Calculated properties

CHf2N2Zr (I4/mmm) by DFT-r2SCAN -> cell length a 3.238 Å, lattice parameter c 13.82 Å, ρ_calc 11.19 g/cm3, avg. NN distance r_NN 2.273 Å